DFT results

r²SCAN run on Ti (space group No. 194), in shear on (10-10) along [-12-10], other stresses relaxed (remark: in r2SCAN the structure is unstable, or nearly so, even before it's strained) finished: relative change in shear-plane spacing at 1.4% shear strain = 0.0 %, relative change in shear-plane spacing at 3.5% shear strain = 0.1 %, relative change in shear-plane spacing at 7% shear strain = 0.6 %, relative change in shear-plane spacing at 8.8% shear strain = 1.1 %, relative change in shear-plane spacing at 10.5% shear strain = 1.9 %, relative change in shear-plane spacing at 11.4% shear strain = 2.4 %
r²SCAN run on Mo (space group No. 229), in shear on (110) along [001], other stresses relaxed finished: relative change in shear-plane spacing at 1.4% shear strain = 0.0 %, relative change in shear-plane spacing at 3.5% shear strain = 0.1 %, relative change in shear-plane spacing at 7% shear strain = 0.5 %, relative change in shear-plane spacing at 10.5% shear strain = 1.1 %, relative change in shear-plane spacing at 14% shear strain = 1.9 %, relative change in shear-plane spacing at 17.5% shear strain = 3.0 %
r²SCAN run on Al2O3 (space group R-3c), corundum-type structure, in biaxial tension in (0001), equal strains in the plane, free along its normal (remark: past the first instability in r2SCAN) finished: ε_zz at ε_xx = ε_yy = 21% = -5.9 %, ε_zz at ε_xx = ε_yy = 22% = -6.0 %
r²SCAN run on Ta (space group Im-3m), under a constant hydrostatic pressure of 8 GPa, in shear on (112) along [-1-11], other stresses relaxed, stress and strain counted from the hydrostatic state (remark: past the first instability in r2SCAN) finished: relative change in shear-plane spacing at 17.5% shear strain = 0.9 %, relative change in shear-plane spacing at 19.5% shear strain = 1.1 %, relative change in shear-plane spacing at 21% shear strain = 1.3 %, relative change in shear-plane spacing at 22.8% shear strain = 1.4 %, relative change in shear-plane spacing at 24.5% shear strain = 1.6 %
r²SCAN run on ZrB2 (space group P6/mmm), AlB2-type structure, in shear on (10-11) along [-12-10], other stresses relaxed finished: relative change in shear-plane spacing at 21% shear strain = 3.1 %, relative change in shear-plane spacing at 24.5% shear strain = 4.3 %, relative change in shear-plane spacing at 26.9% shear strain = 5.2 %, relative change in shear-plane spacing at 28% shear strain = 5.8 %, relative change in shear-plane spacing at 28.9% shear strain = 6.4 %, relative change in shear-plane spacing at 29.3% shear strain = 6.9 %
r²SCAN run on TaN (space group Fm-3m), in shear on (110) along [1-10], other stresses relaxed (remark: in r2SCAN the structure is unstable, or nearly so, even before it's strained) finished: relative change in shear-plane spacing at 1.4% shear strain = 0.1 %, relative change in shear-plane spacing at 3.5% shear strain = 0.5 %, relative change in shear-plane spacing at 7% shear strain = 2.0 %, relative change in shear-plane spacing at 10.5% shear strain = 3.8 %, relative change in shear-plane spacing at 12.2% shear strain = 5.0 %, relative change in shear-plane spacing at 13% shear strain = 5.7 %
r²SCAN run on SiC (space group P63mc), 4H polytype, in biaxial tension in (0001), equal strains in the plane, free along its normal finished: ε_zz at ε_xx = ε_yy = 12% = -1.5 %, ε_zz at ε_xx = ε_yy = 14% = -1.7 %, ε_zz at ε_xx = ε_yy = 16% = -1.8 %, ε_zz at ε_xx = ε_yy = 18% = -2.0 %, ε_zz at ε_xx = ε_yy = 20% = -2.1 %, ε_zz at ε_xx = ε_yy = 22% = -2.2 %
r²SCAN run on Si (space group No. 227), ordered substitutional alloy with Se occupying 1/16 of the Si sites, neutral Si15Se cell of symmetry F-43m, in shear on (111) along [11-2], other stresses relaxed finished: relative change in shear-plane spacing at 21% shear strain = 0.9 %, relative change in shear-plane spacing at 24.5% shear strain = 0.8 %, relative change in shear-plane spacing at 28% shear strain = 0.6 %, relative change in shear-plane spacing at 31.5% shear strain = 0.3 %, relative change in shear-plane spacing at 35% shear strain = -0.1 %, relative change in shear-plane spacing at 36.8% shear strain = -0.1 %
r²SCAN run on Ge (space group No. 227), in shear on (111) along [11-2], other stresses relaxed finished: relative change in shear-plane spacing at 1.4% shear strain = 0.0 %, relative change in shear-plane spacing at 3.5% shear strain = 0.0 %, relative change in shear-plane spacing at 7% shear strain = 0.1 %, relative change in shear-plane spacing at 10.5% shear strain = 0.3 %, relative change in shear-plane spacing at 14% shear strain = 0.3 %, relative change in shear-plane spacing at 17.5% shear strain = 0.4 %
r²SCAN run on W (space group No. 229), in shear on (112) along [-1-11], other stresses relaxed finished: relative change in shear-plane spacing at 1.4% shear strain = 0.0 %, relative change in shear-plane spacing at 3.5% shear strain = 0.0 %, relative change in shear-plane spacing at 7% shear strain = 0.2 %, relative change in shear-plane spacing at 10.5% shear strain = 0.5 %, relative change in shear-plane spacing at 14% shear strain = 0.9 %, relative change in shear-plane spacing at 17.5% shear strain = 1.5 %
r²SCAN run on Au (space group No. 225), in shear on (110) along [001], other stresses relaxed (remark: past the first instability in r2SCAN) finished: relative change in shear-plane spacing at 10.5% shear strain = -2.0 %, relative change in shear-plane spacing at 12.2% shear strain = -2.5 %, relative change in shear-plane spacing at 14% shear strain = -3.0 %, relative change in shear-plane spacing at 15.8% shear strain = -3.6 %, relative change in shear-plane spacing at 17.5% shear strain = -4.2 %
r²SCAN run on Al (space group No. 225), under a constant hydrostatic pressure of 4 GPa, in shear on (111) along [11-2], other stresses relaxed, stress and strain counted from the hydrostatic state (remark: past the first instability in r2SCAN) finished: relative change in shear-plane spacing at 17.5% shear strain = 2.2 %, relative change in shear-plane spacing at 21% shear strain = 3.0 %, relative change in shear-plane spacing at 24.5% shear strain = 3.6 %
r²SCAN run on Ir (space group No. 225), in biaxial tension in (100), equal strains in the plane, free along its normal (remark: past the first instability in r2SCAN) finished: ε_zz at ε_xx = ε_yy = 8% = -6.2 %, ε_zz at ε_xx = ε_yy = 10% = -8.1 %, ε_zz at ε_xx = ε_yy = 11.2% = -9.3 %, ε_zz at ε_xx = ε_yy = 12% = -10.3 %, ε_zz at ε_xx = ε_yy = 12.5% = -11.2 %, ε_zz at ε_xx = ε_yy = 13% = -12.0 %
r²SCAN run on AlN (space group P63mc), ordered alloy with Sc on 1 of 8 Al sites, wurtzite structure, neutral Al7ScN8 cell of symmetry P3m1, in shear on (10-10) along [-12-10], other stresses relaxed finished: relative change in shear-plane spacing at 21% shear strain = 3.0 %, relative change in shear-plane spacing at 24.5% shear strain = 3.5 %
r²SCAN run on indium phosphide InP (space group No. 216), ordered substitutional alloy with S occupying 1/8 of the P sites, neutral In8P7S cell of symmetry F-43m, in shear on (111) along [11-2], other stresses relaxed finished: relative change in shear-plane spacing at 42% shear strain = -2.4 %, relative change in shear-plane spacing at 43.9% shear strain = -2.8 %, relative change in shear-plane spacing at 45.5% shear strain = -3.0 %, relative change in shear-plane spacing at 47.2% shear strain = -3.4 %, relative change in shear-plane spacing at 49% shear strain = -3.7 %
r²SCAN run on Ru-Al compound RuAl (space group No. 221), under a constant hydrostatic pressure of 8 GPa, in shear on (110) along [001], other stresses relaxed, stress and strain counted from the hydrostatic state (remark: run without spin, though a magnetic state lies lower at the highest stress; past the first instability in r2SCAN) finished: relative change in shear-plane spacing at 21% shear strain = 4.8 %, relative change in shear-plane spacing at 24.5% shear strain = 6.1 %, relative change in shear-plane spacing at 28% shear strain = 7.2 %, relative change in shear-plane spacing at 31.5% shear strain = 8.3 %